Q: What does the study of a defect (r²SCAN+rVV10, along one configuration coordinate) give for a P-for-S substitution (PS) in Ag₂CdSSe₃Si (#8)?
A: The width of the defect's emission band at half its height, at 300 K is 0.26 eV and the defect's Huang-Rhys factor is 8.3.

Task: estimate the the study of a defect (r²SCAN+rVV10, along one configuration coordinate) result for a Ni-for-In substitution (NiIn) in CdInPS (#160).
Answer: width of the defect's emission band at half its height, at 300 K 0.26 eV and defect's Huang-Rhys factor 8.5